DFT results

Task: estimate the HSE06 hybrid DFT result for a neutral N vacancy in CoCNO2H5Cl2 (space group C2/c) (48-atom cell, from the pure elements) (remark: doubtful: it includes the strain energy of another functional's geometry).
Answer: formation energy E_f 4.41 eV

Q: What does PET-OMat-S (machine-learned potential) give for Hf2Fe3Sn (space group P63/mmc)?
A: The lowest zone-center optical phonon frequency (negative if imaginary) is 49.43 cm^-1.